Computed values

luzonite Ga0.75Al0.25As, P dopant on an Al site (PAl), an ordered alloy; r2SCAN with HSE06 band edges; most positive stable charge: 2 e